* Al$_2$NP (R3m, rhombohedral), -0.8% biaxial strain in the (10-10) plane: r²SCAN+D3(BJ) E(ε) − E(0) 1.697 meV/atom, mean biaxial stress (tension positive) -2.258 GPa
* A15 Zr$_3$Au, +1.5% biaxial strain in the (111) plane: PBEsol (remark: doubtful) E(ε) − E(0) 4.641 meV/atom
* NbVRu$_4$Zn$_2$ (P4/mmm, tetragonal), -0.5% uniaxial strain along [110]: PET-OMAD-S (machine-learned potential) E(ε) − E(0) 0.338 meV/atom, uniaxial tensile stress (negative in compression) -1.552 GPa
* Mn$_3$N$_2$ (I4/mmm, tetragonal), +3% uniaxial strain along [001], other dimensions held: PBEsol (remark: not the ground state; doubtful) E(ε) − E(0) 10.96 meV/atom
* Al2B6N5P3 (P3m1), +1% uniaxial strain along [1-100]: GFN1-xTB (tight binding) E(ε) − E(0) 0.760 meV/atom, uniaxial tensile stress (negative in compression) 2.618 GPa
* Cd$_4$S$_3$Se (Pm, monoclinic), +3% shear strain between [100] and [001]: Stillinger-Weber (force field) E(ε) − E(0) 2.714 meV/atom, tangential stress 1.111 GPa
* Zn$_5$HgSe$_3$Te$_3$ (P3m1, trigonal), +6.75% shear strain between [11-20] and [1-100]: r²SCAN E(ε) − E(0) 8.428 meV/atom, tangential stress 1.520 GPa
* CoNiFeCu (Pmm2, orthorhombic), +3% biaxial strain in the (001) plane: EAM (force field) E(ε) − E(0) 13.57 meV/atom, mean biaxial stress (tension positive) 6.024 GPa
* ζ′-Au$_5$Sn, +1.5% shear strain between [0001] and [1-100]: PBEsol (remark: doubtful) E(ε) − E(0) 0.437 meV/atom
* Si4GeSn3 (P3m1), -0.8% biaxial strain in the (0001) plane: GFN1-xTB (tight binding) E(ε) − E(0) 1.204 meV/atom, mean biaxial stress (tension positive) -0.870 GPa
* In$_3$Ga$_4$SbAs$_6$ (R3m, rhombohedral), +1% biaxial strain in the (0001) plane: r²SCAN E(ε) − E(0) 2.032 meV/atom, mean biaxial stress (tension positive) 1.291 GPa
* Mg$_6$Pd$_2$AlGa (Pmm2, orthorhombic), +1% uniaxial strain along [010], other dimensions held: PBEsol (remark: doubtful) E(ε) − E(0) 0.520 meV/atom
* NiAuSn$_8$ (C222, orthorhombic), -1% biaxial strain in the (001) plane: PET-OMat-S (machine-learned potential) E(ε) − E(0) 1.429 meV/atom, mean biaxial stress (tension positive) -0.926 GPa
* MgZnS2 (Pmc21), -3.6% uniaxial strain along [010], other dimensions held: PET-OMAD-S+D3(BJ) (machine-learned potential) E(ε) − E(0) 8.509 meV/atom, uniaxial tensile stress (negative in compression) -3.758 GPa
* Li$_2$CaPbCl$_6$ (R3, rhombohedral), -3% uniaxial strain along [0001]: PBEsol E(ε) − E(0) 1.794 meV/atom, uniaxial tensile stress (negative in compression) -0.730 GPa
* CdHfF$_6$ (P4/mmm, tetragonal), -2.25% biaxial strain in the (001) plane: r²SCAN E(ε) − E(0) 16.85 meV/atom, mean biaxial stress (tension positive) -6.006 GPa